r²SCAN run on LiZrSb (P4/nmm), (001) surface finished: surface energy γ = 0.3 J/m^2